With r2SCAN, we obtain for Ca$_4$GeAs in P4/mmm, no. 123 an average Bader charge of Ca of 1.32 e, an average Bader charge of Ge of -2.87 e and an average Bader charge of As of -2.39 e.
Calculations on Bi3(TeO6)(BO3) in P63 with r2SCAN yield an average Bader charge of Bi of 2.05 e, an average Bader charge of B of 2.39 e, an average Bader charge of Te of 3.40 e and an average Bader charge of O of -1.33 e.
Calculations on Rh$_6$ScY$_5$ in Cmmm, no. 65 with r2SCAN yield an average Bader charge of Y of 1.61 e, an average Bader charge of Sc of 1.58 e and an average Bader charge of Rh of -1.60 e.
With r2SCAN, we obtain for In$_7$Ca in Fm$\bar{3}$m, no. 225 an average Bader charge of Ca of 1.30 e and an average Bader charge of In of -0.19 e.
With r2SCAN, we obtain for GaZnPt$_2$Sc$_4$ in R$\bar{3}$m, no. 166 an average Bader charge of Sc of 1.59 e, an average Bader charge of Pt of -2.29 e, an average Bader charge of Zn of -0.78 e and an average Bader charge of Ga of -0.99 e.
With r2SCAN, we obtain for CuAg5 in C2/m an average Bader charge of Cu of 0.11 e and an average Bader charge of Ag of -0.02 e.
With r2SCAN, we obtain for Y6Fe2Au in Immm an average Bader charge of Y of 1.08 e, an average Bader charge of Fe of -1.86 e and an average Bader charge of Au of -2.74 e.
Calculations on Nb3Mo2Rh in Cmmm with r2SCAN yield an average Bader charge of Nb of 0.81 e, an average Bader charge of Mo of -0.56 e and an average Bader charge of Rh of -1.29 e.
Calculations on CuZnSe$_2$O$_6$ in P2$_1$/c, no. 14 with r²SCAN+U yield an average Bader charge of Cu of 1.28 e, an average Bader charge of Zn of 1.40 e, an average Bader charge of Se of 2.09 e and an average Bader charge of O of -1.14 e.
Calculations on C$_6$H$_5$Ag$_2$BrO$_5$S in P2$_1$/c, no. 14 with r²SCAN+rVV10 yield an average Bader charge of Ag of 0.68 e, an average Bader charge of H of 0.32 e, an average Bader charge of C of 0.05 e, an average Bader charge of O of -1.33 e, an average Bader charge of S of 3.37 e and an average Bader charge of Br of -0.03 e.
With r2SCAN, we obtain for RhMn$_2$Sc$_3$Ge$_3$ in Amm2, no. 38 an average Bader charge of Sc of 1.55 e, an average Bader charge of Mn of 0.30 e, an average Bader charge of Rh of -1.08 e and an average Bader charge of Ge of -1.39 e.
With r2SCAN, we obtain for Sc3Pd4 in R-3 an average Bader charge of Sc of 1.63 e and an average Bader charge of Pd of -1.22 e.
With r2SCAN, we obtain for AgRu$_2$La$_4$ in P1, no. 1 an average Bader charge of La of 1.06 e, an average Bader charge of Ru of -1.55 e and an average Bader charge of Ag of -1.12 e.
Calculations on InPd$_6$Fe in P4/mmm, no. 123 with r2SCAN yield an average Bader charge of Fe of 0.86 e, an average Bader charge of Pd of -0.28 e and an average Bader charge of In of 0.83 e.
With r²SCAN+rVV10, we obtain for CaAtBr in C2/m, no. 12 an average Bader charge of Ca of 1.53 e, an average Bader charge of At of -0.72 e and an average Bader charge of Br of -0.80 e.
With r2SCAN, we obtain for Ta$_2$O$_5$ in Pmma, no. 51 an average Bader charge of Ta of 3.08 e and an average Bader charge of O of -1.23 e.
Calculations on Al$_2$Co$_6$Y$_3$ in Im$\bar{3}$m, no. 229 with r2SCAN yield an average Bader charge of Y of 1.44 e, an average Bader charge of Co of -1.01 e and an average Bader charge of Al of 0.97 e.
With r²SCAN+rVV10, we obtain for SnLa$_2$SrO in P4/mmm, no. 123 an average Bader charge of Sr of 1.22 e, an average Bader charge of La of 1.18 e, an average Bader charge of Sn of -2.08 e and an average Bader charge of O of -1.49 e.
Calculations on MnSr$_3$Br$_8$ in C222, no. 21 with r²SCAN+U+rVV10 yield an average Bader charge of Sr of 1.59 e, an average Bader charge of Mn of 1.36 e and an average Bader charge of Br of -0.77 e.
Calculations on NbPt5Al4 in Pmmm with r2SCAN yield an average Bader charge of Nb of 1.23 e, an average Bader charge of Pt of -1.97 e and an average Bader charge of Al of 2.15 e.
With r²SCAN+rVV10, we obtain for GaBa$_4$Sb$_4$ in P4$_2$/nmc, no. 137 an average Bader charge of Ba of 1.31 e, an average Bader charge of Ga of 0.12 e and an average Bader charge of Sb of -1.33 e.
With r2SCAN, we obtain for SrZnC$_2$N$_4$ in Cmcm, no. 63 an average Bader charge of Sr of 1.64 e, an average Bader charge of Zn of 1.25 e, an average Bader charge of C of 1.77 e and an average Bader charge of N of -1.61 e.
With r2SCAN, we obtain for BaZrB$_2$O$_6$ in R$\bar{3}$c, no. 167 an average Bader charge of Ba of 1.69 e, an average Bader charge of Zr of 2.76 e, an average Bader charge of B of 2.42 e and an average Bader charge of O of -1.55 e.
Calculations on Hf3Pd4P3 in Pnma with r2SCAN yield an average Bader charge of Hf of 1.74 e, an average Bader charge of Pd of -0.49 e and an average Bader charge of P of -1.09 e.